DFT results

r2SCAN+rVV10 on rescaled rev-vdW-DF2 geometries predicts that a layer of atomic H on the Al-terminated Al3Ta(110) surface (10.0 H atoms/nm²) (remark: the same calculation in rev-vdW-DF2 missed its lab check on pure metals) has a mean adsorption energy per H atom (H taken from gaseous ½ H2, negative if exothermic) of -0.16 eV.
scalar-relativistic r2SCAN predicts that a two-atom system of uncharged Cd and Sb in free space (lowest electronic state found) has an energy of the highest occupied orbital at an internuclear distance of 0.35 Å of -4.77 eV, an energy of the highest occupied orbital at an internuclear distance of 0.4 Å of -5.04 eV, an energy of the highest occupied orbital at an internuclear distance of 0.45 Å of -5.31 eV, an energy of the highest occupied orbital at an internuclear distance of 0.5 Å of -5.46 eV, an energy of the highest occupied orbital at an internuclear distance of 0.6 Å of -3.29 eV and an energy of the highest occupied orbital at an internuclear distance of 0.7 Å of -2.19 eV.
RPBE//rev-vdW-DF2 predicts that the reaction Ru(dmbd)(CO)3* → Ru(CH3C(CH)C(CH2)CH3)(CO)3* + H* on Ru(0001) precovered with 0.6 dmbd per nm² (1.59 nm² cell, dmbd: 2,3-dimethylbutadiene) (remark: DFT didn't follow the whole path) has an energy of the activated complex relative to the reactant in the gas phase of -0.36 eV and an ETS(covered) − ETS(clean), both relative to the gas phase of -0.01 eV.
DD-PBE0 on HSE06 geometries predicts that the Te_Si–Va_Si center in diamond cubic elemental silicon (charge -1, spin 1/2, about Cs symmetry, nucleus: Te with 3 Si at 2.62 to 2.64 Å, part of the defect, 3.32 Å from the atom with the most spin) (remark: the isotropic part lacks core polarization) has an isotropic ¹²⁵Te hyperfine coupling a of 71.5 MHz and an axial ¹²⁵Te hyperfine coupling b (A∥ = a + 2b) of 5.44 MHz.
optB88-vdW//rev-vdW-DF2 gives Ni(Me-amd) adsorbed on Ni-terminated δ-Ni2Si(100) (axes b < a < c) (Me-amd: N,N'-dimethylacetamidinate) (remark: the same calculation in rev-vdW-DF2 missed its lab check) a formation energy referenced to solid Ni and gas-phase CH4, NH3 and H2 of 2.76 eV.
DFT-r2SCAN predicts that grain-boundary O in fcc Cu (Σ27 symmetric tilt, (115) plane, [1-10] axis) (most stable site, one solute atom per 1.00 nm²) has a shortest O–Cu interatomic distance involving the solute of 1.97 Å, a net atomic charge of the O solute (Bader) of -1.14 e and a V_Voronoi of the O solute of 8.4 Å^3.
rev-vdW-DF2//r2SCAN+rVV10 gives the reaction O-H* + Mo(NtBu)2(NMe2)2 → O-Mo(NtBu)(NHtBu)(NMe2)2* (Mo(NtBu)2(NMe2)2 = bis(tert-butylimido)bis(dimethylamido)molybdenum) on amorphous Ta2O5 with 4.7 OH/nm² (1.27 nm² cell) (remark: not checked against measurements; one patch of a glass that a learned potential made; the slab has a lower form) a reaction energy from the separated reactants to the adsorbed products of -1.69 eV.
r2SCAN+rVV10 predicts that the etch step *ReO3 + *F → ReO3F(g) (the Re is an adatom, and takes F from the terrace) on Re(0001) with 1.0×10¹⁴ cm⁻² F adsorbed on the terrace (1.05 nm² cell) (remark: not checked against measurements; a structure isn't fully relaxed) has a ΔE_rxn with the product adsorbed in its lowest-energy form found of 0.49 eV and a desorption energy of the gaseous product relative to its most stable adsorbed state found of 2.92 eV.